Simulation summary

PBEsol on HSE06 geometries run on m-ZrO2, H_i–Sc_Zr, charge -1, spin 1/2, about C1 symmetry, nucleus: Zr with 7 O at 2.13 to 2.26 Å, with the most spin (remark: not checked against measurements; this charge is never the stable one) finished: ⁹¹Zr nuclear quadrupole coupling constant (NQCC) = -27.8 MHz